Calculated properties

Formula; Symmetry; System; Method; Remark; Result
tin monosulfide; Imm2; +2.4% biaxial strain in the (010) plane; optB88-vdW; doubtful; "highest zone-centre vibration of the computed cell 105.4 cm⁻¹; energy relative to the unstrained cell 9.757 meV/atom; mean in-plane stress, positive in tension 2.261 GPa"
hafnium silicate; Cmmm; on the lattice of TiSiO4; PBE0; -; calculated smallest direct gap 4.176 eV
selenium disulfide; C2; P1 order with 67% unlike pairs; PET-OMAD-S+D3(BJ) (machine-learned potential); doubtful: it relaxed to a cell whose proportions differ from the given one's by over 8%; volume 20.8 Å³ per atom
Cr2V3Ba5O15; Cm; -; r²SCAN; -; net magnetic moment 0.28 μB per atom
Mo2BiTlO6; Pmm2; -3% biaxial strain in the (100) plane; r2SCAN+rVV10; -; "density of states within about 0.2 eV of the Fermi level 0.267 states/eV per atom; mean in-plane stress, positive in tension -13.61 GPa"
Al4TiCo2; Cm; -; WC; doubtful: it includes the strain energy of another functional's geometry; formation energy -0.35 eV per atom
NbTiLaKO6; F-43m; at 2.5 GPa; GGA-PBEsol; -; "lattice constant a 7.859 Å; density 5.675 g/cm³; mean distance to the nearest neighbour 2.119 Å; mean distance from the Ti site to its 6 nearest neighbours 1.950 Å"
SnGeSi2O8; P1; -1.2% biaxial strain in the (001) plane; HSE06@PBE; -; calculated band gap 5.02 eV
SnSi4Ge5; I-4m2; -; GGA-PBE; doubtful: the gap is so narrow that the bands may be inverted; mean electron effective mass 0.23 electron masses
V3Ga3N8; P-6; +0.8% uniaxial strain along [11-20]; r²SCAN; -; volume 12.9 Å³ per atom
zirconium disulfide; P42/nmc; -; PBE+D3(BJ); -; volume 20.1 Å³ per atom
B2 InY; Pm-3m; -; PBEsol+SOC; -; "density of states within about 0.2 eV of the Fermi level 0.540 states/eV per atom; mean Fermi velocity 4.357 10⁵ m/s"
Mo2WZrS8; Pmm2; +1% uniaxial strain along [100]; PBE+D3(BJ); -; "energy relative to the unstrained cell 0.987 meV/atom; uniaxial stress, positive in tension 1.798 GPa"
NbTaP2; Cm; -; GGA-PBEsol; -; bulk modulus 211 GPa
Nb2PtCu; P4/mmm; on the lattice of Zr2PtCu; GGA-PBE; -; "density of states within about 0.2 eV of the Fermi level 1.294 states/eV per atom; mean Fermi velocity 2.556 10⁵ m/s"
Sn2SSe3; P-3m1; -1.5% biaxial strain in the (0001) plane; MACE-MPA-0+D3(BJ) (machine-learned potential); -; volume 24.4 Å³ per atom